First-principles data

With r2SCAN, we obtain for terbium orthoborate [R-3c] a ΔE$_f$ of -3.35 eV atom⁻¹.

Calculations on MgSO$_3$·5H$_2$O [P1] with r2SCAN+rVV10 yield a ΔE$_f$ of -1.31 eV atom⁻¹.